When the product complex of the gas-phase abstraction MoBr4 + SiH3 → MoBr3 + SiH3Br (quartet) is calculated with ωB97X-D3(BJ), the length of the Mo–Br bond that is cleaved in the reaction is 2.71 angstrom, the Mayer bond index of the Mo-Br bond that the reaction cleaves is 0.43, the Si–Br distance (bond formed in the reaction) is 2.27 angstrom and the Si–Br Mayer BO (bond made in the reaction) is 0.93.

We ran r2SCAN meta-GGA on an O vacancy with added H near the interface of La-doped HfO2/SiO2 on Si(001) (0.2 Å into the amorphous HfO2 from interface 2, the first interface of SiO2 with HfO2) (remark: one site in one model; includes a wider rearrangement of the stack; a lower structure may be missing; not checked against measurements) and found that its passivation reaction energy referenced to molecular H₂ (EF at Si mid-gap, negative = exothermic) is 0.36 eV.

When the gas-phase dissociation nPrCOOH⁺ (rearranged) → CH3CH2CHC(O)OH⁺ (rearranged) + H (parent molecule: butyric acid) is calculated with ωB97M-V//ωB97X-D3(BJ) (remark: not checked against measurements), the E_diss at 0 K is 1.25 eV.

We ran HSE06 ΔSCF on r²SCAN geometries on a Ga atom (neighbours O at 1.86, 1.89, 1.91 and 2.04 Å; H at 1.81 Å; nearest metal In at 3.04 Å; 1.81 Å from the defect) at interstitial H (charge -1; as H on metal; nearest metals Ga at 1.8 Å, In at 2.0 Å, Zn at 2.4 Å, In at 2.5 Å and Ga at 2.8 Å) in amorphous In-Ga-Zn-O (In:Ga:Zn = 3:2:1) (remark: not checked against measurements; a learned potential made the glass; usually not the lowest form at this charge; includes a lasting rearrangement of the glass; without the cell's charged background, about 0.2 eV higher per unit of positive charge) and found that its ΔBE(Ga 2p) relative to the Ga mean in the defect-free film is -0.24 eV.

We ran LAK on ZrAu3 in Pmmn (with the a axis shorter than b) (remark: not checked against measurements) and found that its areal ballistic conductance for transport normal to the (001) plane is 0.410 ×10¹⁵ S/m², its areal ballistic conductance for transport normal to the (100) plane is 0.480 ×10¹⁵ S/m², its areal ballistic conductance for transport normal to the (010) plane is 0.702 ×10¹⁵ S/m², its areal ballistic conductance for transport normal to the (110) plane is 0.547 ×10¹⁵ S/m², its areal ballistic conductance for transport normal to the (101) plane is 0.474 ×10¹⁵ S/m² and its areal ballistic conductance for transport normal to the (011) plane is 0.553 ×10¹⁵ S/m².

We ran PBE0-D3(BJ)/SMD//B3LYP-D4 with 12 explicit outer waters on the aqueous equilibrium [Sn(C2H3N3)(H2O)3]²⁺ ⇌ [Sn(C2H3N3)(OH)(H2O)2]⁺ + H⁺ (ligand, in any protonation state: 1,2,4-triazole) (remark: the same calculation in ωB97M-V/SMD missed its lab check; the method's mean absolute error on like measurements is 2.2 log units) and found that its pKa value at 25 °C is 0.8.

We ran harmonic transition-state theory on rev-vdW-DF2 on dissociation of adsorbed SiF₂I into SiF₂* and I* on Si-terminated NbSi₂(101̄2) (remark: this method missed its lab check on barriers) and found that its log10(k1/s⁻¹), forward step, T = 200 °C is 11.4, its log10(k1/s⁻¹), forward step, T = 300 °C is 11.6, its log10(k1/s⁻¹), forward step, T = 400 °C is 11.8 and its lg(k_rev/s⁻¹) at 300 °C, site-normalised, unit coverages is 8.3.

We ran scalar-relativistic r²SCAN on a pair of neutral Rb and Bi atoms in vacuum (interaction energy as a fraction of the bare internuclear repulsion, lowest state identified) (remark: not checked against measurements; lacks spin-orbit coupling, which matters here) and found that its Coulomb screening function at an internuclear distance of 3 Å is -4.41e-05.

We ran HSE06 hybrid DFT on a-In-Zn-O (In:Zn = 1:2) containing an O_i defect (at a site where it rests at charge 0 as a peroxide ion, with O bonded to Zn at 1.97 Å, Zn at 2.08 Å, and O bonded to In at 2.13 Å, In at 2.23 Å, Zn at 2.42 Å) (remark: a learned potential made the glass; not checked against measurements, and a related check on crystals missed; a single hole may be bound too weakly; one site in one model) and found that its effective Hubbard correlation energy U of the defect is -0.39 eV.

When a Ga atom (bonded to 4 O; 2.65 Å from the defect) at interstitial H (charge +1; as a hydroxyl; nearest metals Zn at 2.4 Å, Zn at 2.4 Å, Ga at 2.7 Å, In at 2.9 Å and Zn at 3.4 Å) in low-density amorphous structure of InGaZnO₄ at 4.75 grams per cubic centimetre is calculated with r2SCAN meta-GGA (remark: not checked against measurements; a learned potential made the glass; without the cell's charged background, about 0.2 eV higher per unit of positive charge; with the core hole its sign may differ), the initial-state ΔBE(Ga 1s) vs. the Ga mean in the defect-free film is 0.44 eV and the Ga 1s binding energy shift without final-state effects, relative to the same atom in the absence of the defect is 0.23 eV.

We ran HSE06-D3(BJ)//r²SCAN+rVV10 on the reaction Ru(dmbd)(CO)3 → Ru(dmbd)(CO)2* + CO (Ru(dmbd)(CO)3 = tricarbonyl(2,3-dimethylbutadiene)ruthenium) on Si(100)-(2×1):Cl with one Cl per dimer atom (lateral cell area: 1.18 nm²) (remark: r2SCAN+rVV10 missed its lab check on barriers; the saddle may be that of another motion) and found that its activation energy from the adsorbed state is 1.80 eV and its transition-state energy referenced to the reactants at infinite separation is 1.24 eV.

We ran r²SCAN with semicore states on an In atom (bonded to 6 O at 2.11 to 2.27 Å) in amorphous In-Ga-O with In:Ga = 3:1 (sample 2, generated by quenching, no defect introduced) (remark: such values missed their lab check, which had only other elements; a learned potential made the glass) and found that its C_Q(¹¹⁵In) is 232 MHz.

We ran B2GP-PLYP-D3(BJ)//ωB97X-D3(BJ) on the gas-phase dissociative electron attachment e⁻ + SO2F → SO2⁻ + F (remark: not checked against measurements) and found that its 0 K thermochemical threshold energy is 0.55 eV.

We ran DFT-LDA on vacancy-compensated Bi-doped Pca2₁ HfO₂, Bi on 6.25% of cation sites and vacancies on 1.56% of O sites (unstressed, disorder represented by a single Hf₃₀Bi₂O₆₃ quasirandom cell) and found that its average low-frequency dielectric constant at constant strain is 22.1, its clamped static relative permittivity along a (long axis) is 20.0, its static relative permittivity εr along the b axis at constant strain is 23.7 and its static dielectric constant along the polar c axis at fixed strain is 22.8.

When the gas-phase reaction ScCp3 + NH3 → ScCp2(NH2) + CpH is calculated with transition-state theory on CCSD(T)//PBE0-D3(BJ) (remark: not checked against measurements; the barrier from the reactants' complex may be much higher), the log10 of the rate per molecule in s⁻¹ at a co-reactant partial pressure of 100 Pa and 200 °C is -0.6, the log10 of the rate per molecule in s⁻¹ at a co-reactant partial pressure of 100 Pa and 300 °C is 0.0 and the log10 of the rate per molecule in s⁻¹ at a co-reactant partial pressure of 100 Pa and 400 °C is 0.4.

When one impact of a neutral 6.8 eV Xe atom on clean (111)-oriented platinum surface (incident angle 45° (0° = normal), undeflected path 0.94 Å from one Pt and 1.90 Å from a second, both in the topmost layer, sample at 0 K, frame with the highest force on the projectile) is calculated with r²SCAN molecular dynamics (remark: one trajectory, not a mean), the force acting on the projectile is 6.4 eV/Å, the instantaneous distance of the projectile from the nearest platinum atom is 2.31 angstrom, the vertical distance of the projectile below the host's top atom (negative above it) is -2.06 angstrom and the projectile kinetic energy Ek is 4.84 eV.

We ran optB88-vdW//rev-vdW-DF2 on dissociation of adsorbed SiHCl into SiH* and Cl* on Si-terminated t-WSi₂(112) (tetragonal) (remark: not checked against measurements) and found that its reaction energy relative to isolated adsorbed species, without coadsorbate interactions is -0.31 eV.

When missing N atom near the interface of a Si₂N₂O film on Si(001) (d = 2.6 Å from interface 2 into a-Si₂N₂O, local coordination 3 × Si) is calculated with HSE06 hybrid DFT (remark: one site in one model; the defect moves or rebonds away from this site), the total spin magnetisation in charge state +1 is 0.00 Bohr magnetons and the d(Si–Si), shortest across the vacancy in the +1 charge state is 3.14 angstrom.

We ran ωB97M-V//ωB97X-D3(BJ) on the removal of one fluorine atom from an isolated PF₂Cl molecule to leave PFCl (remark: not checked against measurements) and found that its ΔE_diss(0 K) is 5.35 eV.

We ran r2SCAN meta-GGA on a Ge(Ga) center in gallium(III) arsenide (GaAs) (defect charge of +1) and found that its off-center displacement of Ge is 0.00 angstrom.

We ran RPBE at r²SCAN's lattice on a C(O) center in baddeleyite (zirconium oxide) (charge +3, at a 3-fold site of O, C1 symmetry, local vibrational mode: the 2nd highest of 2, mainly a stretch of O-C) (remark: its lab check passed, but had no case like this) and found that its harmonic frequency is 946 cm⁻¹.

We ran r2SCAN meta-GGA on a Fᵢ center in 4H-silicon carbide (4H phase, in the +1 charge state) (remark: such values missed their lab check) and found that its initial-state C 1s core-level shift ΔEB with respect to the perfect crystal for the atom at 1.5 Å from the defect centre is 2.30 eV, its initial-state C 1s core-level shift ΔEB with respect to the perfect crystal for the atom at 2.3 Å from the defect centre is 0.20 eV, its initial-state C 1s core-level shift ΔEB with respect to the perfect crystal for the atom at 2.6 Å from the defect centre is 0.39 eV, its initial-state C 1s core-level shift ΔEB with respect to the perfect crystal for the atom at 2.7 Å from the defect centre is 0.44 eV, its C 1s ΔBE (initial state, defective minus perfect crystal, 2-atom average at 2.9 Å from the defect center) is 0.52 eV and its initial-state C 1s core-level shift ΔEB with respect to the perfect crystal for the atom at 3.2 Å from the defect centre is 0.51 eV.

When polar orthorhombic (Pca21) Hf0.5Zr0.5O2 with Ba on 3.12% of the cation sites and compensating vacancies on 1.56% of the O sites ((111) film at -1% biaxial strain, one quasi-random Zr16Hf15BaO63 cell) is calculated with r²SCAN+rVV10, the mean Bader charge on Ba atoms is 1.53 e, the mean Bader charge on Hf atoms is 2.72 e, the mean Bader charge on Zr atoms is 2.68 e and the mean Bader charge on O atoms is -1.35 e.

When bis(cyclopentadienyl)ruthenium adsorbed on a full inhibitor layer of butylphosphonic acid (bound by BuPO3H2 + OH* → PC4H10O3* + H2O; 3.4 per nm²), less one molecule per cell, on amorphous SiO₂ film surface with an areal OH density of 4.1/nm² (1.45 nm² surface unit cell, gas-phase pressure of 10 Pa) is calculated with transition-state theory on ωB97M-V//r²SCAN+rVV10 (remark: not checked against measurements; one patch of a glass that a learned potential made; the slab has a lower form; with estimated vibrations), the log10 of the equilibrium fractional coverage by the intact molecule at 250 °C, ignoring reactions is -3.1.